monoclinic CoPt₄Ni₃Si₈ (Pm, no. 6), uniaxial strain ε = +2.4% along [001] | DFT (PBE) | mean strain normal to the load axis: -0.734 %
tetragonal EuFe₄Ga₄Al₄ (I4/mmm, no. 139) | PBE+U | mean atomic volume: 15.1 Å^3/atom
Bi₂Se₂Te, freestanding sheet, isotropic in-plane strain of -1.5% | HSE06@PBE | calculated VBM–CBM gap: 1.71 eV
orthorhombic Ca₂ZrSnO₆ (Pmm2, no. 25) | rigid-ion Morse (force field) | mean atomic volume: 13.6 Å^3/atom
hexagonal CuMgO₂ (P6̄m2, no. 187) | PBE+D3(BJ) | E_form: -1.33 eV per atom
orthorhombic SnSiO₄ (Cmmm, no. 65) | rev-vdW-DF2 | mean atomic volume: 10.2 Å^3/atom
monoclinic TaInAs (C2, no. 5) | PET-OMat-S (machine-learned potential) | mean atomic volume: 19.6 Å^3/atom
CuNi (R-3m), on the lattice of PdNi | rVV10 | net magnetic moment μ: 0.09 μB/atom
orthorhombic IrNiSi₂ (Pmn2₁, no. 31) | DFT (LDA) | mean atomic volume: 12.9 Å^3/atom
MgPbF4 (Pmn21) | rev-vdW-DF2 (remark: doubtful) | hole conductivity effective mass (directional harmonic mean): 2.916 m₀
cubic Mn₃RhN (Pm3̄m, no. 221), under biaxial strain of +3.6% in the (001) plane | DFT (PBE) (remark: doubtful) | calculated VBM–CBM gap: 0.00 eV
tetragonal TaNbCo₆ (P4/mmm, no. 123), [110]–[001] shear strain: +3.6% | SevenNet-0 (machine-learned potential) | strain energy Es: 4.006 meV atom⁻¹ | shear stress component: 2.962 GPa